{"compound": "hydroxylated α-cristobalite SiO2(101) (single silanols, 4.9 OH/nm²)", "system": "C atom (in C7H5O2Ru; bonded to O and Ru; one of 2 alike) of the adsorbed product of the step O-H* + RuCpEt(CO)2 → O-Ru(C5H5)(CO)2* + C2H6, surface coverage 0.61 nm⁻²", "method": "HSE06 ΔSCF on r2SCAN+rVV10 geometries", "remark": "its lab check passed, but had no case like this; the product may have lower forms", "C 1s XPS peak position on a binding-energy scale zeroed at the adsorbate-free surface's vacuum level and calibrated with one measured line [eV]": 294.01}
{"compound": "orthorhombic HfO2", "space_group": "#29", "system": "oxygen-site nitrogen complexed with hydrogen at an interstitial site, most favourable atomic arrangement for each defect charge", "method": "HSE06 hybrid DFT", "remark": "not checked against measurements", "shift of the defect formation energy on -1.5% hydrostatic volume change, q = -2, Fermi level pinned at the valence band maximum [meV]": 133, "shift of the defect formation energy on +1.5% hydrostatic volume change, q = -2, Fermi level pinned at the valence band maximum [meV]": -124, "strain-induced shift in formation energy under -2% in-plane biaxial strain on (001), q = -2, E_F = E_VBM [meV]": 34, "strain-induced shift in formation energy under +2% in-plane biaxial strain on (001), q = -2, E_F = E_VBM [meV]": -145, "ΔE^f (q = -2, E_F = E_v, σ ∥ [100], ε = -1%) [meV]": -40, "ΔE^f (q = -2, E_F = E_v, σ ∥ [100], ε = +1%) [meV]": 34}
{"compound": "MoCl2(a) + H(a) → MoCl(a) + HCl(a) on tetragonal MoSi2(112) (Si-terminated)", "method": "RPBE//rev-vdW-DF2", "remark": "this method puts whole depositions too far uphill", "ΔE of reaction with adsorbates at infinite separation [eV]": 1.36}
{"compound": "clean amorphous InGaZnO4 surface", "system": "surface Zn atom (bonded to 3 O, and to Cl of the adsorbate; 1.5 Å below the adsorbate-free surface's top heavy atom; one of 2 alike) beside reacted SiMe3Cl (split into C3H9Si (on O) and Cl (on Zn)), surface coverage 0.86 nm⁻²", "method": "r2SCAN on r2SCAN+rVV10 geometries", "remark": "one small patch, and a learned potential made the glass; other products may be lower", "Bader charge on Zn in the ground state [e]": 1.28, "final-state partial charge on Zn from Bader analysis, including the charge of the core hole [e]": 1.86, "initial-state Zn 2p3/2 CLS range over like atoms (max − min) [eV]": 0.13}
{"compound": "the reaction Ru(OH)* + H* → Ru* + H2O* on Ru(0001)", "method": "rev-vdW-DF2", "remark": "the saddle is only one stage's, and another may be higher; DFT didn't follow the whole path", "d_TS(Ru-O), breaking bond [Å]": 2.62, "length of the forming O-H bond in the transition state [Å]": 0.98, "imaginary frequency of the transition state (magnitude, rigid slab) [1/cm]": 153, "net charge on the adsorbate at the saddle point (Bader partitioning) [e]": 0.05, "zero-point energy correction to the forward activation energy [eV]": 0.12}
{"compound": "hexagonal GaN", "system": "gallium-site iron, defect charge +1, spin moment 4 μ_B, concentration 1·10²⁰ cm⁻³, neglecting scattering by free electrons and holes", "method": "HSE06 (partly with r2SCAN force constants) + T-matrix and Boltzmann transport", "remark": "the same calculation in r2SCAN missed its lab check on dopants that give free carriers; the defect's scattering is probably a little low; leaves out scattering by the defect's spin or reorientation; from a small supercell, whose images affect the defect strongly", "mean inverse phonon lifetime at 1 THz from defect-induced force-constant changes alone [ns⁻¹]": 0.083, "mean inverse phonon lifetime at 1.5 THz from defect-induced force-constant changes alone [ns⁻¹]": 0.42, "mean inverse phonon lifetime at 2 THz from defect-induced force-constant changes alone [ns⁻¹]": 1.3, "mean inverse phonon lifetime at 3 THz from defect-induced force-constant changes alone [ns⁻¹]": 5.9, "mean inverse phonon lifetime at 4 THz from defect-induced force-constant changes alone [ns⁻¹]": 15, "mean inverse phonon lifetime at 6 THz from defect-induced force-constant changes alone [ns⁻¹]": 31}
{"compound": "a-Al2O3 (7.2 OH/nm²)", "system": "reaction BuNH2 → C4H10N* + H* (by N-H scission; BuNH2 = butylamine), surface cell area 1.11 nm², p = 10 Pa", "method": "transition-state theory on rev-vdW-DF2//r2SCAN+rVV10", "remark": "this method missed its lab check on sticking probabilities; one patch of a glass that a learned potential made; the slab has a lower form; with estimated vibrations", "log10[k(250 °C)/s⁻¹] for the adsorbed precursor state reacting": 1.1}
{"compound": "V_O in an amorphous-HfO2 stack between TiN(001) electrodes", "system": "distance to the outermost electrode plane 4.3 Å, interface 2, in am-HfO2, coordination 3 Hf, sheet density 8.6×10¹³ cm⁻²", "method": "r2SCAN meta-GGA", "remark": "one site in one model", "defect-to-electrode electron transfer (Bader charge analysis)": 0.00, "shortest distance between Hf atoms across the vacancy [Å]": 3.13}